DFT results

compound, space group, functional, result
Ti2FeAl2, "I41/amd, no. 141", r²SCAN, Fermi-level density of states 0.20 per eV per atom
RbAgPu2S4, Cmcm, r2SCAN+rVV10, mh* along b 0.56 mₑ; mh* (∥ c) 0.62 mₑ; hole effective mass along [100] 0.77 mₑ
Sr2NiAsN, "P4/mmm, no. 123", r²SCAN, average QTAIM atomic volume of Sr 18.5 Å3; average QTAIM atomic volume of Ni 17.8 Å3; average QTAIM atomic volume of As 35.8 Å3; average QTAIM atomic volume of N 14.5 Å3
MnPdAuAl, "F-43m, no. 216", r²SCAN, net magnetization 0.82 T; spin polarisation at the Fermi level -19 %